Computed values

[r²SCAN] Hf6BP2 (P-62m): interband ε2 (3 eV) = 11, interband ε2 (5 eV) = 13
[r²SCAN] Ca3PdPt (P21/c, monoclinic): states at the Fermi level = 0.37 per eV per atom
[r²SCAN] MgNi6Al8 (R-3): shear modulus = 87.7 GPa, Young's modulus = 216 GPa, Poisson ratio = 0.23, density = 4.75 g/cm³, hydrostatic bulk modulus = 134 GPa, universal anisotropy index = 0.08
[r2SCAN+rVV10] K2LaBr5 (Pnma, orthorhombic): band centre from the valence band top (filled shells, Br 4p) = -1.12 eV
[r²SCAN] Y3Mg3Ir2Pt (P-62m, hexagonal): formation energy = -0.81 eV/atom
[r²SCAN] Li2CdW2O8 (P-1, triclinic): formation energy = -2.26 eV/atom
[r²SCAN] LaFe2Ge2 (I4/mmm, tetragonal): mean Bader basin volume (La) = 21.2 Å³, mean Bader basin volume (Fe) = 14.3 Å³, mean Bader basin volume (Ge) = 20.9 Å³
[r²SCAN] Ni12ZnSn3 (P4/mmm, tetragonal): states at the Fermi level per eV per atom of its element (Ni 3d) = 0.74, states at the Fermi level per eV per atom of its element (Zn 3d) = 0.016, states at the Fermi level per eV per atom of its element (Sn 5s) = 0.075, states at the Fermi level per eV per atom of its element (Sn 5p) = 0.13
[r²SCAN] Hf6RhIn2 (P-62m, hexagonal): reflectance (450 nm) = 48 %, reflectance (550 nm) = 50 %, reflectance (633 nm) = 50 %, reflectance (650 nm) = 51 %
[r2SCAN shifted to the HSE06 gap] YAuGeS3 (Cmcm, orthorhombic): calculated onset above band gap = 0.70 eV, onset of direct absorption at 10 per μm = 2.31 eV, direct absorption at 589 nm = 1.1 per μm, efficiency of an ideal solar cell 0.5 μm thick by direct absorption = 16.1 %
[r²SCAN] MgPd5In4 (P4/mmm): mean Bader basin volume (Mg) = 5.7 Å³, mean Bader basin volume (Pd) = 20.0 Å³, mean Bader basin volume (In) = 16.4 Å³
[r²SCAN] Ag3In2 (P-3m1): formation energy = -0.04 eV/atom